hybrid DFT (HSE06) run on Na2SiTe4Zn (I-4, #82) finished: theoretical band gap = 2.4 eV
DFT-LDA run on Ag2BiGaTe4 (I-4, #82) finished: elastic constant C44 = -6.12 GPa
r2SCAN+D3(BJ) run on BGa4InSb6 (P3m1, #156) finished: volume = 28 Å³ per atom
optB88-vdW run on TaWV2C4 (P2/m) finished: density of states within about 0.2 eV of the Fermi level = 0.487 states/eV per atom
vdW-DF-cx run on Co3NPt (Pm-3m, #221), +1% (001) biaxial strain finished: density of states within about 0.2 eV of the Fermi level = 1.106 states/eV per atom, spin polarisation near the Fermi level = -66.62 %, largest spin moment on one atom = 1.526 μB
hybrid DFT (HSE06) run on ordered Cd0.5Hg0.25Zn0.25S (R3m, #160), +2% uniaxial strain parallel to [1-100] finished: theoretical smallest direct gap = 1.522 eV, energy relative to the unstrained cell = 1.713 meV/atom, uniaxial stress, positive in tension = 1.154 GPa
PET-OMat-S+D3(BJ) (machine-learned potential) run on ordered In0.5Al0.25Ga0.25P0.75As0.25 (Cm, #8) finished: highest zone-centre vibration of the computed cell = 402.7 cm⁻¹, energy of mixing from In2Ga2P3As and In2Al2P3As in the Cmm2 structure = 0.560 meV/atom
hybrid DFT (HSE06) run on Ag2ZnSiS2TeSe (Cm) finished: theoretical band gap = 1.1 eV